According to r2SCAN+rVV10, TlCuHfS3 (Cmcm, No. 63) has a minimum site-exchange energy of two unlike atoms of 2.28 eV.
According to DFT-r2SCAN, MgAu5 (P-62m, No. 189) has a magnetic moment per atom of 0.00 μB per atom.